Simulation summary

According to HSE06, Be on the Al site in zinc-blende aluminum arsenide has a nearest-neighbor Be-As distance (charge state -1) of 2.31 Å and a displacement of Be from the lattice site in charge state -1 of 0.04 Å.

At the r2SCAN+rVV10 level, Be on the In site in zinc-blende indium(III) arsenide shows a nearest-neighbor Be-As distance (charge state -1) of 2.33 Å and a displacement of Be from the lattice site in charge state -1 of 0.07 Å.